{"compound": "calcium carbonate", "space_group": "Ama2, #40", "method": "DFT-PBEsol", "lowest optical phonon frequency at Γ (imaginary shown as negative) [cm-1]": 94.72}